compound & symmetry & method & electron effective mass [electron masses] \\
\hline
Na3Mg2TaO6 & C2/m & r²SCAN & 2.00 \\
BaTi2(P2O7)2 & C2/c & r2SCAN+U & 6.30 \\
RbNaMg2Sb2 & P4mm & r2SCAN+rVV10 & 0.22 \\
Ba4Mg(CN2)4F2 & P21/c & r²SCAN & 2.00 \\
SrCeMoN4 & P21/m & r²SCAN & 22.00 \\
FrAuCl4 & C2/c & r2SCAN+rVV10 & 2.40 \\
C9H17NO3 & P-1 & r2SCAN+rVV10 & 4.80 \\
Li3ScF6 & P-3c1 & r²SCAN & 13.00 \\
CrTiO4 & C2/m & r2SCAN+U & 4.50 \\
Li2BaSnSe4 & I-42m & r2SCAN+rVV10 & 0.51 \\
Pb2HfO6 & P42/mnm & r²SCAN & 0.24 \\
InAlCrF6 & C2 & r2SCAN+U & 11.00 \\
Rb3CeBi2Se6 & C2/m & r2SCAN+rVV10 & 0.94 \\
NaCuIn2S4 & I-4 & r²SCAN & 0.19 \\
AcBiSnO6 & P-31c & r²SCAN & 0.50 \\
KHgI & P4/nmm & r2SCAN+rVV10 & 0.37 \\
C6H9Cl3N2O5Sn & P-1 & r2SCAN+rVV10 & 3.30 \\
RbKCa2As2 & P4mm & r2SCAN+rVV10 & 0.28 \\
GdSiTe3 & R-3 & r2SCAN+rVV10 & 0.70 \\
Zn2BrCl3 & Pmm2 & r2SCAN+rVV10 & 0.37 \\
CsPaCl5 & C2/c & r2SCAN+rVV10 & 24.00 \\
Ga2AlN3 & Imm2 & r²SCAN & 0.24 \\
NiScF5 & C2/c & r2SCAN+U & 13.00 \\
Rb2BeH4 & Pnma & r²SCAN & 0.79 \\